When a two-dimensional (2D) nanosheet of MoTe2 (2L, θ = 0°, Te-over-hollow registry) is calculated with rev-vdW-DF2 (remark: doubtful), the electron affinity χ is 4.02 eV.
We ran r²SCAN+rVV10 on a two-dimensional (2D) nanosheet of PtSe2 (2L, θ = 0°, Se aligned over a deeper Se atom) and found that its electron affinity χ is 4.70 eV.
When a sheet of In2SeS (two layers, turned 180°, S over In) is calculated with PBE+D3(BJ) (remark: doubtful), the electron affinity χ is 4.50 eV.
When a sheet of BiSbSeTe2 is calculated with HSE06 (remark: doubtful), the electron affinity χ is 4.21 eV.
When a two-dimensional (2D) nanosheet of InGaS2 (two monolayers stacked with a 180° twist, sulfur above indium) is calculated with r²SCAN+D3(BJ) (remark: doubtful), the electron affinity χ is 4.75 eV.
We ran HSE06@PBE on a sheet of WTe2 (two layers, parallel, Te over W) (remark: doubtful) and found that its electron affinity χ is 3.29 eV.
When a sheet of InTe (two layers, turned 180°, Te over In) is calculated with HSE06, the electron affinity χ is 3.82 eV.
We ran PBE+D4 on a two-dimensional (2D) nanosheet of Bi2Se3 (two monolayers stacked with a 180° twist, selenium above bismuth) and found that its electron affinity χ is 5.05 eV.
We ran HSEsol on a two-dimensional (2D) nanosheet of ZrS2 (bilayer, 0° twist, S atop S) and found that its electron affinity χ is 5.23 eV.
We ran HSE06 on a sheet of BN (remark: doubtful: the step to a band edge, which was taken from another method's bands, may not hold here) and found that its electron affinity χ is 0.95 eV.
We ran LDA on a two-dimensional (2D) nanosheet of MoSe2 (two monolayers stacked with a 180° twist, selenium above molybdenum) and found that its electron affinity χ is 4.22 eV.
We ran rev-vdW-DF2 on a two-dimensional (2D) nanosheet of Bi2Te3 (bilayer, one layer rotated by 180°, Te directly above Te) and found that its electron affinity χ is 4.53 eV.
When a two-dimensional (2D) nanosheet of MoS2 (bilayer, 0° twist, S atop S) is calculated with LDA, the electron affinity χ is 4.37 eV.
We ran HSE06@PBE on a two-dimensional (2D) nanosheet of WSeTe (two monolayers stacked with a 180° twist, tellurium above tungsten) (remark: doubtful) and found that its electron affinity χ is 4.15 eV.
When a two-dimensional (2D) nanosheet of In2S3 (bilayer, one layer rotated by 180°, S directly above S) is calculated with PBE+D3, the electron affinity χ is 5.83 eV.
When a sheet of PbI2 (two layers, parallel, I over I) is calculated with PBE+D3(BJ), the electron affinity χ is 3.77 eV.
We ran PBE+D3(BJ) on a two-dimensional (2D) nanosheet of MoSSe (two monolayers stacked with a 180° twist, sulfur above selenium) (remark: doubtful) and found that its electron affinity χ is 3.58 eV.
When a sheet of InGaSe2 (two layers, parallel, Se over Se) is calculated with PBE+D3(BJ) (remark: doubtful), the electron affinity χ is 4.58 eV.
We ran PW91 on a two-dimensional (2D) nanosheet of WSe2 and found that its electron affinity χ is 3.40 eV.
We ran SCAN on a sheet of BiInSeTe2 (remark: doubtful) and found that its electron affinity χ is 4.91 eV.
We ran r²SCAN+rVV10 on a sheet of SnS2 (two layers, turned 180°, S over Sn) and found that its electron affinity χ is 5.33 eV.
We ran HSE06@PBE on a two-dimensional (2D) nanosheet of SnBiSbTe4 (two monolayers stacked with a 180° twist, tellurium above deeper-lying tellurium) (remark: doubtful) and found that its electron affinity χ is 4.11 eV.
We ran r²SCAN+D3(BJ) on a two-dimensional (2D) nanosheet of SnZnTe2 (bilayer, one layer rotated by 180°, Te directly above Te) (remark: doubtful) and found that its electron affinity χ is 5.55 eV.
When a two-dimensional (2D) nanosheet of GeSb2Te4 is calculated with LDA (remark: doubtful), the electron affinity χ is 4.49 eV.